| formula | system | method | result |
|---|---|---|---|
| the first transition state in the aqueous cleavage of the Ge-Ge bond of Ge(GeH3)2(OH)-GeH3 (a cluster model of germanium) by OH⁻ | 3 further explicit waters, etchant at 1 mol/L, associative path; at this point: Ge-O forms and H transfer | ωB97M-V/SMD//B3LYP-D4 | WBI of the Ge–Ge bond to the leaving group 0.97; net atomic charge of the germanium centre from intrinsic atomic orbitals 0.46 e; charge of the departing Ge atom in the intrinsic atomic orbital basis 0.28 e; Wiberg bond order of the Ge–O bond being formed 0.09 |
| the first intermediate in the aqueous cleavage of the Ge-Ge bond of Ge(GeH3)(SiH3)(OH)-GeH3 (a cluster model of SiGe) by HF2⁻ | 3 further explicit waters, etchant at 1 mol/L, direct path with no adduct; at this point: with the bond broken and a new group on the center | ωB97M-V/SMD//B3LYP-D4 | WBI of the Ge–Ge bond to the leaving group 0.06; net atomic charge of the germanium centre from intrinsic atomic orbitals 0.90 e; charge of the departing Ge atom in the intrinsic atomic orbital basis -0.37 e; WBI of the newly formed Ge–F bond 0.55 |
| second intermediate in the aqueous cleavage of the Ge-Ge bond of GeF3-GeH3 (a cluster model of germanium) by water | 3 further explicit waters, in pure water, associative path; at this point: adduct | ωB97M-V/SMD//B3LYP-D4 | WBI of the Ge–Ge bond to the leaving group 0.90; net atomic charge of the germanium centre from intrinsic atomic orbitals 1.43 e; charge of the departing Ge atom in the intrinsic atomic orbital basis 0.28 e |
| third transition state in the aqueous cleavage of the Ge-Ge bond of GeF3-GeH3 (a cluster model of germanium) by HF2⁻ | 3 further explicit waters, etchant at 1 mol/L, associative path; at this point: Ge-Ge breaks | ωB97M-V/SMD//B3LYP-D4 | WBI of the Ge–Ge bond to the leaving group 0.07; net atomic charge of the germanium centre from intrinsic atomic orbitals 1.94 e; charge of the departing Ge atom in the intrinsic atomic orbital basis -0.35 e |